| Compound | Case | Theory | Remark | ΔEB(Zn 1s, initial state) with respect to the pristine-film Zn average [eV] | Zn 1s binding energy shift without final-state effects, relative to the same atom in the absence of the defect [eV] |
|---|---|---|---|---|---|
| melt-quenched amorphous InGaZnO4 (quench rate 3 K/ps) | Zn atom (bonded to 4 O; 3.98 Å from the defect) at interstitial H (charge -1; as H on metal; nearest metals In at 1.8 Å, Zn at 1.9 Å, Zn at 2.1 Å, Zn at 2.3 Å and In at 3.2 Å) | r2SCAN | not checked against measurements; a learned potential made the glass; usually not the lowest form at this charge; includes a lasting rearrangement of the glass; without the cell's charged background, about 0.2 eV higher per unit of positive charge; with the core hole its sign may differ | 0.20 | 0.22 |